DFT results

1. Zr4ZnIn (C2/m), (110) surface, 14.5 Å film: r²SCAN+SOC (remark: doubtful: it includes the strain energy of another functional's geometry) surface energy 1.6 J/m²
2. Al₂Te₅ (#12), two-dimensional structure, 3 layers thick: rVV10 cleavage energy 0.4 J/m²
3. InAg₃La₃ (#2): SevenNet-0 (machine-learned potential) shear modulus (Hill average) 8.68 GPa, Young's modulus (Hill average) 24.60 GPa, Poisson's ratio (Hill average) 0.418, longitudinal speed of sound in a polycrystal 2.937 km/s, transverse speed of sound in a polycrystal 1.103 km/s, elastic Debye temperature 122.1 K
4. Hf₅Sb₃ (#69), neutral vacant Hf site (VHf) (4-fold site), supercell of 32 atoms, under hafnium-rich conditions: DFT (PBEsol) defect formation energy 1.1 eV
5. CuRhZrMg (#216), Hf incorporated on the Zr sublattice (HfZr), substituted fraction x = 1/8: HLE17 density of states within about 0.4 eV of the Fermi level 0.806 states/eV per atom
6. SrO, film, in (10-11) orientation,, thickness: approx. 15 Å: DFT-LDA electron affinity 2.3 eV
7. Al₃Ga₂As₅ (#5), neutral vacant Al site (VAl) (site 1 of 2), 40-atom simulation cell: DFT (r2SCAN) net spin moment of the cell 3 μB, largest spin moment on one atom 0.318 μB
8. Al₂Ta₃W₃ (#25): DFT (PBEsol) bulk modulus 226 GPa